[DFT-PBEsol] Sc3UCo6Ge2 (P3m1), +3% biaxial strain in the (0001) plane, other dimensions held: electronic density of states near the Fermi level (within about 0.4 eV) = 1.127 states/eV per atom, E_strain = 26.51 meV/atom, half-trace of the in-plane stress tensor (compression negative) = 9.501 GPa
[DFT-HSE06] Co2P (Fm-3m, #225): electronic density of states near the Fermi level (within about 0.4 eV) = 0.326 states/eV per atom, VRH shear modulus G = 132.3 GPa, Young's modulus (Voigt–Reuss–Hill average) = 338.9 GPa, highest Gamma-point phonon wavenumber of the calculated cell = 449.1 cm^-1, Poisson's ratio (Voigt–Reuss–Hill average) = 0.281, longitudinal wave speed c_L in a polycrystal = 7.564 km s⁻¹
[DFT (LDA)] Nb2MoReSe8 (P3m1, #156), constrained to the Nb2MoReS8 lattice: electronic density of states near the Fermi level (within about 0.4 eV) = 0.571 states/eV per atom, spin polarization P close to the Fermi level = 1.11 %, largest local magnetic moment (spin contribution) = 0.099 μB
[DFT-HSE06] NiPd7Al8 (Cm): electronic density of states near the Fermi level (within about 0.4 eV) = 0.318 states/eV per atom
[DFT-r2SCAN] Pd5Ge (C2/m): electronic density of states near the Fermi level (within about 0.4 eV) = 0.668 states/eV per atom
[EV93] C6H10Te6 (C2, #5), pressurized to 6 GPa: electronic density of states near the Fermi level (within about 0.4 eV) = 0.155 states/eV per atom
[SOGGA] MgZr2Pt9 (P4/mmm, #123): electronic density of states near the Fermi level (within about 0.4 eV) = 0.519 states/eV per atom
[HISS] HfZrCr4 (P-3m1, #164): electronic density of states near the Fermi level (within about 0.4 eV) = 0.513 states/eV per atom
[DFT-r2SCAN] Ti2Co3Ge (P63/mmc): electronic density of states near the Fermi level (within about 0.4 eV) = 1.016 states/eV per atom
[DFT-HSE06] Cd3Zn3SeTe5 (P2/m, #10), pressurized to 1.5 GPa: electronic density of states near the Fermi level (within about 0.4 eV) = 0.210 states/eV per atom
[DFT (LDA)] Pt3AgAu (Cm), R3m order: electronic density of states near the Fermi level (within about 0.4 eV) = 0.909 states/eV per atom
[OFR2] Fe2Si (P-3m1, #164), nonmagnetic calculation: electronic density of states near the Fermi level (within about 0.4 eV) = 1.357 states/eV per atom
[DFT-HSE06] Au3Ag4Cu2Bi3 (P3m1) (remark: doubtful): electronic density of states near the Fermi level (within about 0.4 eV) = 0.228 states/eV per atom
[DFT-r2SCAN] Ta3NbFe4Co4Ga4 (P-43m, #215), -3% biaxial strain parallel to (111): electronic density of states near the Fermi level (within about 0.4 eV) = 0.455 states/eV per atom, spin polarization P close to the Fermi level = 75.87 %, largest local magnetic moment (spin contribution) = 0.711 μB
[DFT-r2SCAN] Zr4HfAlN6 (C2/m): electronic density of states near the Fermi level (within about 0.4 eV) = 0.254 states/eV per atom, VRH shear modulus G = 102.5 GPa, Young's modulus (Voigt–Reuss–Hill average) = 254.1 GPa, Poisson's ratio (Voigt–Reuss–Hill average) = 0.239, longitudinal wave speed c_L in a polycrystal = 6.515 km s⁻¹, S-wave velocity of the polycrystalline material = 3.815 km s⁻¹
[DFT-r2SCAN] HfZr2PdNi3Sb4 (Pm, #6), +1.6% biaxial strain parallel to (001): electronic density of states near the Fermi level (within about 0.4 eV) = 0.448 states/eV per atom, E_strain = 4.644 meV/atom, half-trace of the in-plane stress tensor (compression negative) = 2.386 GPa